Calculated properties

Cs2MnTiSe4 (Fddd) by r2SCAN+rVV10 → nearest neighbours (Ti–Se) 2.40 Å, nearest neighbours (Mn–Se) 2.50 Å, nearest neighbours (Cs–Se) 3.70 Å
TiCuLa2S5 (Cmc21) by r²SCAN → nearest neighbours (Cu–S) 2.26 Å, nearest neighbours (Ti–S) 2.35 Å, nearest neighbours (La–S) 2.89 Å
Ag2HPO4 (P3112) by r²SCAN → nearest neighbours (H–O) 1.19 Å, nearest neighbours (P–O) 1.54 Å, nearest neighbours (Ag–O) 2.22 Å
PbRb2SeS (P21/m) by r2SCAN+rVV10 → nearest neighbours (Pb–S) 2.55 Å, nearest neighbours (Pb–Se) 2.91 Å, nearest neighbours (Rb–S) 3.21 Å
Al4TaSc (F-43m) by r²SCAN → nearest neighbours (Al–Al) 2.59 Å, nearest neighbours (Sc–Al) 3.05 Å, nearest neighbours (Ta–Al) 3.05 Å
Tl5FrCl6 (C2/m) by r2SCAN+rVV10 → nearest neighbours (Tl–Cl) 3.06 Å, nearest neighbours (Fr–Cl) 3.38 Å
NaFrTe (P4/nmm) by r2SCAN+rVV10 → nearest neighbours (Na–Te) 3.15 Å, nearest neighbours (Fr–Te) 3.95 Å
Pt3Sb2 (P-3m1) by r²SCAN → nearest neighbours (Pt–Sb) 2.62 Å, nearest neighbours (Pt–Pt) 2.87 Å
Cs2RbYCl6 (Pmmn) by r2SCAN+rVV10 → nearest neighbours (Y–Cl) 2.61 Å, nearest neighbours (Rb–Cl) 3.12 Å, nearest neighbours (Cs–Cl) 3.49 Å
AlZnTi2 (P4/mmm) by r²SCAN → nearest neighbours (Ti–Zn) 2.78 Å, nearest neighbours (Al–Al) 2.80 Å
KCrH4 (P-1) by r²SCAN → nearest neighbours (Cr–H) 1.67 Å, nearest neighbours (K–H) 2.74 Å
SnCoNiF6 (P312) by r2SCAN+U → nearest neighbours (Ni–F) 2.01 Å, nearest neighbours (Co–F) 2.05 Å, nearest neighbours (Sn–F) 2.41 Å